Calculated properties

With LDA, we obtain for a two-dimensional (2D) nanosheet of monoclinic ZrMo$_2$Se$_4$Te$_2$ [Cm] (1 ML) (remark: doubtful) an electron affinity of 5.16 eV.
Calculations on orthorhombic ordered Mo$_{0.25}$W$_{0.75}$Au$_2$ [Imm2] with WC yield a calculated band gap of 0.00 eV.
With r2SCAN, we obtain for monoclinic ZrTi$_3$Co$_4$Ge$_4$ [Pm] a density of states within about 0.4 eV of the Fermi level of 0.708 states/eV per atom and an energy of mixing from ZrCoGe and TiCoGe in the Pnma structure of 10.49 meV/atom.
Calculations on the tetragonal YCo$_2$Ga$_2$(100) surface [I4/mmm] (4.0 Å thin film) with HSE06 yield a density of states within about 0.2 eV of the Fermi level of 0.503 states/eV per atom, a spin polarisation near the Fermi level of -10.60 % and a largest spin moment on one atom of 1.740 μB.
With r2SCAN, we obtain for the trigonal CoAl$_3$(10$\bar{1}$0) surface [P$\bar{3}$m1] (14.6 Å thin film) a work function of 4.00 eV.
Calculations on Sn at the Al position in tetragonal CuZn$_2$AlTe$_4$ [I$\bar{4}$2m] (1 in every 5 substituted) with LDA (remark: doubtful: the k-mesh, or the interpolation on it, may be too coarse) yield a net spin moment of the cell of 0.227 μB and a largest spin moment on one atom of 0.038 μB.
Calculations on the (001) surface of Ta6W5Al [Immm] (20.5 Å film) with LDA (remark: doubtful: it includes the strain energy of another functional's geometry) yield a surface energy of 3.50 J/m2.
With MS-B86bl, we obtain for rhombohedral Fe$_2$O$_3$ [R$\bar{3}$c] a density of states within about 0.4 eV of the Fermi level of 0.285 states/eV per atom, a spin polarisation near the Fermi level of -97.41 % and a largest spin moment on one atom of 0.955 μB. In experiments on Fe2O3 (α, corundum, R-3c), the ordered moment is 5 μB (for Fe).
Calculations on a neutral Sc interstitial in tetragonal ordered Sc$_3$Ga$_{0.25}$Al$_{0.75}$ [P4/mmm] (32-atom cell, μ$_i$ = μ$_i$(pure element)) with optPBE-vdW (remark: doubtful: it includes the strain energy of another functional's geometry) yield a formation energy of 3.29 eV.
With r2SCAN+SOC, we obtain for neutral Bi on the Pd site in tetragonal Pt$_4$Pd$_4$Bi [I4/mmm] (27-atom cell, μ$_i$ = μ$_i$(pure element)) (remark: doubtful: it includes the strain energy of another functional's geometry) a formation energy of 1.00 eV.
With r2SCAN+rVV10, we obtain for a two-dimensional (2D) nanosheet of monoclinic MnIrCl$_6$ [C2] (1 ML) an ionization potential of 6.65 eV.
Calculations on CsRbTlSb [Imm2] with r2SCAN yield a volume of 43.9 Å³/atom.